DFT results

We ran r²SCAN on HSE06 geometries on substitutional aluminum complexed with substitutional tellurium in silicon (charge 0, spin 1/2, about C3v symmetry, nucleus: Si with 4 Si at 2.36 Å, 4.49 Å from the atom with the most spin, mean of 3 alike) (remark: the cell is far too small for this state) and found that its net spin on the atom (in its Voronoi cell) is 0.003 electrons.